compound	space group	case	functional	remark	result
amorphous-state HfOF₂	-	reaction Hf* + 4 F* + 2 SiCl4(g) → Hf vacancy + HfF2Cl2(g) + 2 SiFCl3(g) at a top Hf atom (originally bonded to 6 F), surface unit cell of 1.39 nm²	RPBE//r2SCAN+rVV10	r2SCAN+rVV10 missed its lab check on which materials etch; one site of one small amorphous model	overall energy of reaction per atom etched 0.27 eV
Σ3 (112)[11̄0] symmetric tilt grain boundary of CsCl-structured NiAl with substitutional Ru on Al sites	-	segregant areal density 1.24 nm^-2	LAK + Landauer transport	the same calculation in r2SCAN missed its lab check on pure metals' clean boundaries; a lower, rearranged form isn't counted; may not be converged	solute-induced increase in specific grain boundary resistance 0.174 fΩ m²; specific resistance 0.480 fΩ m²; average electron reflection coefficient 33.4 %; Landauer G/A 0.6960 ×10¹⁵ S/m²
bare Co(0001) versus amorphous HfO2 with 6.7 OH per nm²	-	initial uptake of MoO2Cl2 after the inhibitor (dimethylamino)trimethylsilane (100 Pa; a layer with a one-molecule gap in each cell wherever it stays), precursor at 10 Pa	transition-state theory on rev-vdW-DF2//r2SCAN+rVV10 (no better than guessing on published processes)	this method missed its lab check on sticking probabilities; first steps on ideal surfaces, not a film's selectivity; one patch of a glass that a learned potential made; this approach missed its lab check on selectivity; uptake on Co(0001) is rough	log10[uptake rate on Co(0001) / uptake rate on HfO₂] at 250 °C 0.6
melt-quenched amorphous InGaZnO₄ (quench rate 3 K/ps)	-	In atom (neighbours O at 2.11, 2.14, 2.14, 2.20 and 2.22 Å; nearest metal Zn at 2.99 Å; 5.42 Å from the defect) at an O vacancy (charge +1; the missing O was bonded to 1 In, 1 Ga and 2 Zn; nearest metals Zn at 1.9 Å, Ga at 2.0 Å, In at 2.5 Å, Zn at 2.9 Å and Ga at 3.7 Å)	r2SCAN	a learned potential made the glass; this form is never the stable one in HSE06	s-orbital spin population in the atom's PAW sphere 0.003 electrons; p-projected spin density integrated over the atomic PAW sphere 0.001 electrons; d-orbital spin population in the atom's PAW sphere 0.001 electrons
wurtzite ZnO	P6₃mc	Bi on the Zn site, lowest-energy configuration for each charge state	HSEsol	not checked against measurements	minimum eigenvalue of the elastic dipole tensor P(q = +1), electron chemical potential at the VBM (positive for a defect that expands the host) 13.2 eV; middle eigenvalue of the elastic dipole tensor, charge state +1, E_F at the valence band maximum (positive for lattice expansion) 14.6 eV; largest eigenvalue of the defect force-dipole tensor at charge +1, with the Fermi level at the valence band edge (positive when the defect expands the lattice) 14.6 eV
Cu	Fm3̄m	substitutional In-Pt pair (both on Cu sites), 2.66 Å pair in a 108-site cell, parent sites 2.53 Å apart, 4 host atoms common to both first shells	PBEsol on rescaled r2SCAN geometries	the same calculation in r2SCAN missed its lab check on indium's pairs in Cu and Ag	E_b (positive if bound) 0.028 eV
Li₂AgGe	R3̄m	r²SCAN geometry	r2SCAN	-	specific Sharvin conductance, (0001) plane 0.176 ×10¹⁵ S/m²; specific Sharvin conductance, (101̄0) plane 0.397 ×10¹⁵ S/m²; specific Sharvin conductance, (112̄0) plane 0.388 ×10¹⁵ S/m²; specific Sharvin conductance, (101̄1) plane 0.396 ×10¹⁵ S/m²
amorphous mixed oxide of indium, gallium and zinc in the atomic proportions 2:1:1	-	Ga atom (bonded to 4 O; 2.77 Å from the defect) at an O vacancy (charge +2; the missing O was bonded to 1 In, 1 Ga and 2 Zn; nearest metals Zn at 1.9 Å, In at 2.4 Å, Zn at 2.8 Å, Ga at 2.8 Å and Ga at 3.6 Å)	r2SCAN	not checked against measurements; a learned potential made the glass; includes a lasting rearrangement of the glass; without the cell's charged background, about 0.2 eV higher per unit of positive charge; with the core hole its sign may differ	initial-state Ga 1s core-level binding energy shift relative to the Ga average in the defect-free film 0.59 eV; initial-state chemical shift of the Ga 1s XPS binding energy from the same atom's defect-free value 0.40 eV
gaseous Co(triaz)2	-	triaz: 1,3-diisopropyltriazenido	r2SCAN-D4//PBE0-D3(BJ)	a ground state's spin is unsure	energy of the doublet relative to the quartet -10.8 kJ/mol
alpha-Al2O3	R-3c	N on O's site, in the growth that favours it most, with chemical potentials relative to the elements of -1.03 eV for N and -4.03 eV for O	r2SCAN with HSE06 band edges	not checked against measurements	defect formation energy at the valence band maximum (q = +2) 0.27 eV; defect formation energy at the valence band maximum (q = +1) 1.20 eV; defect formation energy at the valence band maximum (q = 0) 2.60 eV; defect formation energy at the valence band maximum (q = -1) 5.75 eV; defect formation enthalpy with the Fermi energy at midgap 1.69 eV
reaction Al(N(CH3)2)3* + Ti(N(CH3)2)2Cl2* → Al(N(CH3)2)3Cl* + Ti(N(CH3)2)2Cl* on Al-terminated γ-TiAl(110)	-	-	RPBE//rev-vdW-DF2	this method puts whole depositions too far uphill	ΔE of reaction with adsorbates at infinite separation 0.05 eV
antiparallel bilayer of SnSe2 on GaSe sliding from AbbA BaC to AbbA CbA stacking	-	bottom-up stacking notation, uppercase anions, strained into a commensurate 1×1 cell	optB86b-vdW	not checked against measurements; sensitive to the choice of valence shells	interlayer binding energy (in AbbA CbA stacking) 19.84 meV/Å²; sliding barrier (out of AbbA CbA stacking) 21.43 meV per unit cell; sliding barrier per area (out of AbbA CbA stacking) 1.713 meV/Å²; sliding barrier (out of AbbA BaC stacking) 12.80 meV per unit cell; peak interlayer shear stress (out of AbbA CbA stacking) 365 MPa
monolayer HfSe2 on a polar monolayer of CuInP2Se6	-	√3×√3 on 1×1 cells, rotated by 30°, the polar layer strained to fit, as the polar layer's dipole switches from away from HfSe2 to toward it	HSE06 on r2SCAN+rVV10 geometries	not checked against measurements	valence-band offset shift Δ[E_v(HfSe₂) − E_v(polar layer)] -0.336 eV; variation of the conduction band offset (CBO), taken as HfSe₂ minus the polar layer -0.359 eV; Δ[⟨φ⟩(HfSe₂ atoms) − ⟨φ⟩(polar-layer atoms)] 0.342 V
gas-phase reaction Cu(dmap) → Cu + dmap	-	dmap: 1-dimethylamino-2-propoxo	a collision-limit estimate on ωB97M(2)//PBE0-D3(BJ)	not checked against measurements	upper-limit estimate of log10(k_∞ / s⁻¹) at T = 200 °C -18.7; upper-limit estimate of log10(k_∞ / s⁻¹) at T = 300 °C -12.4; upper-limit estimate of log10(k_∞ / s⁻¹) at T = 400 °C -8.1
the gas-phase dissociative ionization e⁻ + MoEt → Mo⁺ + C2H5 + 2 e⁻	-	-	B2GP-PLYP-D3(BJ)//ωB97X-D3(BJ)	not checked against measurements	thermodynamic threshold energy at 0 K 8.89 eV
CH₃NCH* dissociation to CH₃NC* + H* on the IrAl(110) surface exposing both Al and Ir	-	-	rev-vdW-DF2	not checked against measurements	ΔE of reaction with adsorbates at infinite separation -0.20 eV